Calculated properties

NaLiInF5 (C2/c) by r2SCAN => electron mass (at 8° from c) 0.63 m_e, electron mass (at 8° from the normal to the bc plane) 0.68 m_e, electron mass (along b) 0.71 m_e
Ce₃Sb₂N₂ (C2/m) by r2SCAN => electron mass (along b) 5.4 m_e, electron mass (at 15° from c) 6.5 m_e, electron mass (at 15° from the normal to the bc plane) 27 m_e
Pa₃PuN₇ (Cmcm) by r2SCAN => electron mass (along c) 1.4 m_e, electron mass (along b) 2.6 m_e, electron mass (along a) 5.1 m_e
CsCaVO₄ (P2₁/m) by r2SCAN => electron mass (at 4° from a) 4.6 m_e, electron mass (along b) 5.4 m_e, electron mass (at 4° from the normal to the ab plane) 18 m_e